Computed values

a-InGaZnO4 (cooling rate 3 K/ps), Zn atom (bonded to 4 O at 1.92 to 2.04 Å), pristine structure from quench run 3; LAK on r²SCAN geometries (remark: such values missed their lab check; a learned potential made the glass); nuclear quadrupole coupling constant C_Q of ⁶⁷Zn: -24.2 MHz
amorphous indium zinc oxide with an atomic In:Zn ratio of 1:3, Zn atom (bonded to 4 O; 3.40 Å from the defect) at interstitial H (charge -1; as a hydroxyl; nearest metals Zn at 2.4 Å, Zn at 2.4 Å, In at 2.5 Å, In at 2.6 Å and Zn at 3.4 Å); LAK on r²SCAN geometries (remark: such values missed their lab check; a learned potential made the glass; it may ionize in a larger cell; metals trap two of the electrons, and in HSE06 such forms are almost never as stable as charge +1); nuclear quadrupole coupling constant C_Q of ⁶⁷Zn: -23.5 MHz
amorphous indium gallium zinc oxide with an atomic ratio of In:Ga:Zn = 1:1:2, Zn atom (bonded to 4 O; 2.40 Å from the defect) at an O vacancy (charge 0; the missing O was bonded to 2 In and 2 Zn; nearest metals Zn at 1.7 Å, In at 2.0 Å, In at 2.1 Å, Zn at 2.4 Å and In at 3.2 Å); HSE06 on r²SCAN geometries (remark: such values missed their lab check; a learned potential made the glass); nuclear quadrupole coupling constant C_Q of ⁶⁷Zn: 27.1 MHz
amorphous indium gallium zinc oxide with an atomic ratio of In:Ga:Zn = 5:1:6, Zn atom (bonded to 4 O; 2.70 Å from the defect) at interstitial H (charge +1; as a hydroxyl; nearest metals Zn at 2.5 Å, In at 2.5 Å, Ga at 2.6 Å, Zn at 2.7 Å and Zn at 3.0 Å); LAK on r²SCAN geometries (remark: such values missed their lab check; a learned potential made the glass; includes a lasting rearrangement of the glass); nuclear quadrupole coupling constant C_Q of ⁶⁷Zn: 32.0 MHz